Computed values

KGaSe2 [C2/c] (+2.4% biaxial strain in the (001) plane) was studied in LDA, where its volume equals 28.5 Å³/atom.